{"compound": "GaAs", "system": "Te incorporated on the As sublattice next to O incorporated on the As sublattice, charge +1, spin 1/2, about C1 symmetry, nucleus: As with 4 Ga at 2.42 to 2.46 Å, 2.46 Å from the atom with the most spin", "method": "hybrid DFT (HSE06)", "remark": "this charge is never the stable one; the isotropic part lacks core polarization; in a test radical the isotropic part was over 25% off the all-electron value", "⁷⁵As principal hyperfine coupling constant of smallest magnitude [MHz]": 61.1, "⁷⁵As principal hyperfine coupling constant of intermediate magnitude [MHz]": 65.0, "⁷⁵As hyperfine principal component Azz (largest in magnitude) [MHz]": 111}